First-principles data

Ta₃Ir₃RuAl [I4/mmm, No. 139] | optB86b-vdW (remark: doubtful: it includes the strain energy of another functional's geometry) | mixing enthalpy with respect to P4/mmm Ta₃Ru₄Al and P4/mmm Ta₃Ir₄Al: 23.51 meV/atom
Ta₆Ir₅Ru₃Al₂ [I4mm, No. 107] | r2SCAN meta-GGA (remark: doubtful: the cell and its end members may not have kept one structure) | mixing enthalpy with respect to P4/mmm Ta₃Ru₄Al and P4/mmm Ta₃Ir₄Al: 35.95 meV/atom